Computed values

According to r2SCAN, TiTaNbIr (F-43m) (-1.5% biaxial strain in the (001) plane) (remark: without LO-TO splitting) has a highest phonon wavenumber at q = 0 (without LO–TO splitting) of 266 cm^-1. At the PBEsol level, ordered Sn0.5Si0.5O2 (No. 82) (+1.5% biaxial strain in the (001) plane) (remark: without LO-TO splitting) shows a highest phonon wavenumber at q = 0 (without LO–TO splitting) of 940 cm^-1. According to HSE06, FrCs2TaO4 (No. 121) (remark: without LO-TO splitting) has a highest phonon wavenumber at q = 0 (without LO–TO splitting) of 842 cm^-1. At the PBEsol level, ordered CaAuP0.5Sb0.5 (No. 156) (at 2 GPa) (remark: without LO-TO splitting) shows a highest phonon wavenumber at q = 0 (without LO–TO splitting) of 224 cm^-1. According to r2SCAN, tungsten dinitride (No. 227) (+3.6% biaxial strain in the (001) plane) (remark: without LO-TO splitting) has a highest phonon wavenumber at q = 0 (without LO–TO splitting) of 1212 cm^-1. According to HSE06, GaAlNP (No. 160) (remark: without LO-TO splitting) has a highest phonon wavenumber at q = 0 (without LO–TO splitting) of 720 cm^-1. At the HSE06 level, MgAl2TiO6 (No. 146) (-3.6% uniaxial strain along [0001], other dimensions held) (remark: without LO-TO splitting) shows a highest phonon wavenumber at q = 0 (without LO–TO splitting) of 766 cm^-1. According to r2SCAN, Cs2TiBr5I (I4mm) (-0.5% biaxial strain in the (110) plane) (remark: without LO-TO splitting) has a highest phonon wavenumber at q = 0 (without LO–TO splitting) of 253 cm^-1. According to r2SCAN, CsRbSbF5 (No. 38) (+1.6% biaxial strain in the (100) plane) (remark: without LO-TO splitting) has a highest phonon wavenumber at q = 0 (without LO–TO splitting) of 536 cm^-1. According to PBEsol, Heusler YAu2In (remark: without LO-TO splitting) has a highest phonon wavenumber at q = 0 (without LO–TO splitting) of 152 cm^-1. At the EAM (force field) level, ZrAuAl (No. 216) (remark: without LO-TO splitting) shows a highest phonon wavenumber at q = 0 (without LO–TO splitting) of 182 cm^-1. At the r2SCAN level, YHgO6I (No. 149) (on the lattice of AcHgO6I) (remark: without LO-TO splitting) shows a highest phonon wavenumber at q = 0 (without LO–TO splitting) of 627 cm^-1. At the r2SCAN+D3(BJ) level, CrIrS (No. 63) (remark: without LO-TO splitting) shows a highest phonon wavenumber at q = 0 (without LO–TO splitting) of 375 cm^-1. According to HSEsol, Ca2SF2 (No. 164) (remark: without LO-TO splitting) has a highest phonon wavenumber at q = 0 (without LO–TO splitting) of 336 cm^-1. At the HSE06 level, Ag7Sn (Fm-3m) (+1.5% biaxial strain in the (111) plane) (remark: without LO-TO splitting) shows a highest phonon wavenumber at q = 0 (without LO–TO splitting) of 157 cm^-1. At the PBEsol level, LaRu (No. 221) (remark: without LO-TO splitting) shows a highest phonon wavenumber at q = 0 (without LO–TO splitting) of 102 cm^-1.